Crystal, Symmetry, Functional, Shortest distance from Sr to its first shell of neighbours [Å], Longest distance from Sr to its first shell of neighbours [Å]
Sr2NbN3, "C2/c, No. 15", HSE06, 2.599, 2.844
Sr2ZrBiO6, "P2_1/c, No. 14", r²SCAN, 2.509, 2.973
Sr2HfPtO6, "C2/m, No. 12", HSE06, 2.541, 3.157
SrN6, "P2_1/m, No. 11", r²SCAN, 2.695, 2.961
SrHg2InBi, C2/m, r²SCAN, 3.327, 3.985